First-principles data

Q: What does r2SCAN+rVV10 give for a Hf atom (bonded to 4 N, and to O and N of the surface) of intact adsorbed Hf(NMe2)4 on aminated monoclinic HfO2(001) with 3.8 × 10¹⁴ cm⁻² bridging NH2 and 3.8 × 10¹⁴ cm⁻² bridging OH (0.95 nm⁻² coverage) (remark: the surface is metastable, as it has a lower form; at best metastable, as a reacted form is lower)?
A: The shortest bond length Hf-N is 2.05 Å, the longest bond length Hf-N is 2.40 Å, the bond length Hf-O (to the surface) is 2.11 Å, the bond length Hf-N (to the surface) is 2.77 Å and the height above the adsorbate-free surface's top heavy atom is 1.7 Å.